Simulation summary

According to HSE06 hybrid DFT, a Ga(In) center in Sr₃InO in Pm3̄m (1 in every 8 substituted) has a DOS within ~0.4 eV of EF of 0.537 states/eV per atom. According to r2SCAN meta-GGA, a Va(Y)⁰ center (14-fold site) in Mg₃Y₄Ir in P4/mmm (cell size N_atoms = 32) has a DOS within ~0.4 eV of EF of 0.771 states/eV per atom. At the DFT (PBEsol) level, a Ni(Cu) center (site 2 of 3) in MnPd₄Cu₃ in P4/mmm (1 in every 12 substituted) (remark: not the ground state) shows a DOS within ~0.4 eV of EF of 0.616 states/eV per atom, a spin polarization around the Fermi energy of 0.90 %, a net spin magnetisation per cell of 18.92 μ_B and a largest on-site spin moment of 3.857 μ_B. According to r2SCAN meta-GGA, a Cu(Ni) center (site 1 of 2) in Ni₄ZnO₈ in R3̄m (1 in every 8 substituted) (remark: not the ground state; doubtful) has a DOS within ~0.4 eV of EF of 0.392 states/eV per atom, a spin polarization around the Fermi energy of 33.13 %, a net spin magnetisation per cell of 0.903 μ_B and a largest on-site spin moment of 1.648 μ_B. According to mBEEF, a neutral Pd vacancy in YPdAl5 in P4/mmm (28-atom cell) has a DOS within ~0.4 eV of EF of 0.303 states/eV per atom. At the HSEsol level, MgLaPtGe₂ in I4̄m2 shows a DOS within ~0.4 eV of EF of 0.204 states/eV per atom. At the r2SCAN meta-GGA level, a neutral Pd vacancy (site 3 of 7) in Pd13Sn2 in P-1 (30-atom cell) shows a DOS within ~0.4 eV of EF of 0.910 states/eV per atom. According to LAK, HfTiPd₂Cu₂Al₂ in P4̄m2 has a DOS within ~0.4 eV of EF of 0.398 states/eV per atom. At the HSE06 hybrid DFT level, Sc substituting for Zr (13-fold site) in Zr6CoSn2 in P-62m (1 in 18) shows a DOS within ~0.4 eV of EF of 0.746 states/eV per atom. According to r2SCAN meta-GGA, a Sn(Si) center in B20 nickel monosilicide in P2₁3 (Sn doping level: 6.25%) has a DOS within ~0.4 eV of EF of 0.341 states/eV per atom. According to r2SCAN meta-GGA, a Pb(Ta) center in Ta₂NbB₆ in P3̄1m (1 in every 6 substituted) has a DOS within ~0.4 eV of EF of 0.327 states/eV per atom. At the vdW-DF2 level, a Zn(Ti)⁰ center in Ti₂ZnAl₃ in P6₃/mmc (cell size N_atoms = 36) shows a DOS within ~0.4 eV of EF of 0.640 states/eV per atom. According to HSE06 hybrid DFT, an O(N) center (site 3 of 4) in Hf₅Zr₂C₃N₄ in Cm (1 in every 12 substituted) has a DOS within ~0.4 eV of EF of 0.202 states/eV per atom. At the r2SCAN meta-GGA level, a neutral Al-on-Sn antisite in La5Al2Sn in I4/mcm (32-atom cell) shows a DOS within ~0.4 eV of EF of 1.018 states/eV per atom. At the r²SCAN+SOC level, a Bi(Zn) center in ZnInGeAs₃ in Cm (1 in every 6 substituted) shows a DOS within ~0.4 eV of EF of 0.126 states/eV per atom. According to DFT (PBEsol), a Ni(Mn) center (next to 6 Mn and 8 V) in V₂Mn₃Al in P4/mmm (1 in every 12 substituted) has a DOS within ~0.4 eV of EF of 0.910 states/eV per atom, a spin polarization around the Fermi energy of -37.46 %, a net spin magnetisation per cell of 4.625 μ_B and a largest on-site spin moment of 1.035 μ_B.